crystal & case & method & remark & energy relative to the polar Pca21 film [meV per formula unit] \\
\hline
antipolar o-Hf$_{0.5}$Zr$_{0.5}$O$_{2}$ (Pbca) with 6.25% Sr cation substitution compensated by 3.12% vacancies on the O sublattice & ε$_{xx}$ = ε$_{yy}$ = 0% referred to the polar phase's (111) plane, this phase's own lowest-energy orientation, one SQS realization, Hf$_{15}$Zr$_{15}$Sr$_{2}$O$_{62}$ & DFT-LDA & not checked against measurements & -20.1 \\
tetragonal (P42/nmc) HfO2 with Lu on 6.25% of the cation sites and compensating vacancies on 1.56% of the O sites & clamped to the polar phase's (111) plane at 0% biaxial strain, in its own lowest orientation, one quasi-random Hf30Lu2O63 cell & HSE06 on r²SCAN+rVV10 geometries & the same calculation in r2SCAN+rVV10 missed its lab check & 43.6 \\
t-phase HfO$_{2}$ (space group P42/nmc) with 6.25 cation% Al and 6.25 cation% Ta & ε$_{xx}$ = ε$_{yy}$ = -2% referred to the polar phase's (001) plane, this phase's own lowest-energy orientation, one SQS realization, Hf$_{28}$Al$_{2}$Ta$_{2}$O$_{64}$ & DFT-LDA & the same calculation in r2SCAN+rVV10 missed its lab check; the tetragonal cell is distorted, and is tetragonal only on average & 17.9 \\
polar orthorhombic (Pca21) Hf$_{0.5}$Zr$_{0.5}$O$_{2}$ with Y on 6.25% of the cation sites and Ta on 6.25% of the cation sites & ε$_{xx}$ = ε$_{yy}$ = -2% referred to the polar phase's (001) plane, this phase's own lowest-energy orientation, one SQS realization, Hf$_{14}$Zr$_{14}$Y$_{2}$Ta$_{2}$O$_{64}$ & r²SCAN+rVV10 & not checked against measurements & -23.3 \\
vacancy-compensated Sr-doped Pca2₁ HfO$_{2}$, Sr on 6.25% of cation sites and vacancies on 3.12% of O sites & ε$_{xx}$ = ε$_{yy}$ = -2% referred to the polar phase's (001) plane, this phase's own lowest-energy orientation, one SQS realization, Hf$_{30}$Sr$_{2}$O$_{62}$ & DFT-LDA & not checked against measurements & -24.1 \\
Ti:HfO$_{2}$ in the non-polar Pbcn phase, 12.5% Ti on cation sites & ε$_{xx}$ = ε$_{yy}$ = 0% referred to the polar phase's (001) plane, this phase's own lowest-energy orientation, one SQS realization, Hf$_{28}$Ti$_{4}$O$_{64}$ & DFT (PBEsol) & not checked against measurements & 45.6 \\
antipolar o-Hf$_{0.5}$Zr$_{0.5}$O$_{2}$ (Pbca) with 12.5% La cation substitution compensated by 3.12% vacancies on the O sublattice & ε$_{xx}$ = ε$_{yy}$ = +2% referred to the polar phase's (111) plane, this phase's own lowest-energy orientation, one SQS realization, Hf$_{14}$Zr$_{14}$La$_{4}$O$_{62}$ & DFT-LDA & not checked against measurements; the polar phase is strongly distorted & -3.8 \\
P21/c HfO$_{2}$ with 3.12% of the cations replaced by Be, charge-balanced by O vacancies at 1.56% site concentration & ε$_{xx}$ = ε$_{yy}$ = 0% referred to the polar phase's (111) plane, this phase's own lowest-energy orientation, one SQS realization, Hf$_{31}$BeO$_{63}$ & HSE06 on r²SCAN+rVV10 geometries & not checked against measurements; the monoclinic phase is strongly distorted & -2.0 \\